Calculated properties

We ran r²SCAN on the silicon–scandium complex (Si_{C}–Sc_{Si}) in 4H-CSi (4H, q = +3, Cs symmetry) and found that its mean Si–C distance (defect Si to 3 C neighbours) is 1.862 Å and its net integrated spin magnetization is 0 μ_B.